DFT results

Q: What does r²SCAN+rVV10 give for the etch step (*N)2(*NH)HfF + HF(g) + H2O(g) → (*N)2HfF2···*NH2 + H2O(g) (HF adding across the Hf-N back bond (to *NH), with H2O as the proton's relay; Hf in place of the reacting Si atom; the site also has a dative bond to *NH) on β-Si3N4(0001) (NH2: 6.0 nm⁻², NH: 6.0 nm⁻²) (A_cell = 1.50 nm²) (remark: not checked against measurements)?
A: The energy of co-adsorption of both molecules prior to reaction (exothermic negative) is -1.39 eV, the overall reaction energy (isolated reactants to isolated products) is -1.73 eV, the energy of the adsorbed products relative to the separated reactants is -2.23 eV and the desorption energy E_des of the volatile product is 0.50 eV.

Q: What does rev-vdW-DF2//r²SCAN+rVV10 give for the etch step (*O)3Si(OH) + HF(g) + HF(g) → (*O)2SiF(OH) + *OH + HF(g) (HF breaking the Si-O back bond, with a second HF as the proton's relay) on a-SiO2 slab carrying 1.4 free OH per nm² of surface (four-coordinate Si site, Si-O = 1.62/1.63/1.65/1.66 Å in the initial state, 1.66 Å bond dissociates, 1.45 nm² periodic cell) (remark: not checked against measurements; a lower adsorbed state, with the proton already passed, may exist; one patch of a glass that a learned potential made; one site of one small amorphous model; the surface is metastable, as it has a lower form)?
A: The energy of co-adsorption of both molecules prior to reaction (exothermic negative) is -1.22 eV.

Q: What does HSE06-D3(BJ)//r²SCAN+rVV10 give for the etch step *Hf + *OH + HF(g) + H2O(g) → *Hf-F + H2O(g) + H2O(g) (HF turning OH into H2O, with H2O as the proton's relay) on hydroxylated monoclinic HfO2(-111), with 2.3 terminal OH and 2.3 bridging OH per nm² (1.31 nm² cell) (remark: not checked against measurements)?
A: The E_ads of both molecules together before reaction (negative if bound) is -2.10 eV, the overall reaction energy, separated reactants to separated products is -0.17 eV, the minimum ΔE_rxn over the sites sampled (separated reactants → separated products) is -0.52 eV and the reaction energy before product desorption, relative to the separated reactants is -2.53 eV.

Q: What does rev-vdW-DF2//r²SCAN+rVV10 give for the etch step (*Si)(*SiH)SiF2 + HF(g) + H2O(g) → (*SiH)SiF3 + *SiH + H2O(g) (HF breaking the Si-Si back bond, with H2O as the proton's relay; once the site has reacted with 1 HF) on slab of Si(110) whose top-layer atoms are each capped with one H (A_cell = 1.25 nm²) (remark: not checked against measurements)?
A: The energy of co-adsorption of both molecules prior to reaction (exothermic negative) is -0.84 eV, the overall reaction energy (isolated reactants to isolated products) is -1.81 eV, the energy of the adsorbed products relative to the separated reactants is -1.82 eV and the desorption energy E_des of the volatile product is 0.01 eV.